compound, case, functional, remark, result
"chlorinated monoclinic HfO2(-111), with 2.3 terminal Cl and 6.9 bridging Cl per nm²", "recoil ejection of Cl from the surface, momentum imparted along the outward normal to Cl lying 0.69 Å below the uppermost atom and held to the surface by 2 Cl-Hf bonds, 1.31 nm² surface cell at 0 K", r2SCAN molecular dynamics, not checked against measurements, outward kinetic energy left to the Cl once it has escaped (estimated after a recoil of 6.276 eV) 0.07 eV; outward kinetic energy left to the Cl once it has escaped (estimated after a recoil of 6.621 eV) 0.45 eV; outward kinetic energy left to the Cl once it has escaped (estimated after a recoil of 7.787 eV) 1.63 eV
"Cu(100), with half a layer of Cl in fourfold hollows (c(2×2))", "recoil ejection of Cl from the surface, primary knock-on atom Cl in the topmost position, 4 Cl–Cu bonds to the slab, directed along the normal toward vacuum, 1.01 nm² cell, 0 K", r2SCAN molecular dynamics, not checked against measurements; the fragment may still share charge with the slab where its flight was stopped, outward kinetic energy left to the Cl once it has escaped (estimated after a recoil of 3.755 eV) 0.19 eV
HCl-modified Si(100) (3.4 HCl nm⁻² added to the bare p(2×2) buckled-dimer surface), "recoil ejection of Cl from the surface, outward normal impulse on an outermost chlorine atom bound to 1 surface silicon atom, 1.18 nm² simulation cell at 0 K", r2SCAN molecular dynamics, not checked against measurements, outward kinetic energy left to the Cl once it has escaped (estimated after a recoil of 5.032 eV) 0.10 eV; outward kinetic energy left to the Cl once it has escaped (estimated after a recoil of 6.067 eV) 1.40 eV
(0001)-oriented ruthenium with 5.3 × 10¹⁴ chlorine atoms/cm² added to its bare surface, "recoil ejection of Cl from the surface, primary knock-on atom Cl in the topmost position, 3 Cl–Ru bonds to the slab, directed along the normal toward vacuum, 0.76 nm² cell, 0 K", r2SCAN molecular dynamics, not checked against measurements, outward kinetic energy left to the Cl once it has escaped (estimated after a recoil of 4.096 eV) 0.13 eV; outward kinetic energy left to the Cl once it has escaped (estimated after a recoil of 5.773 eV) 1.82 eV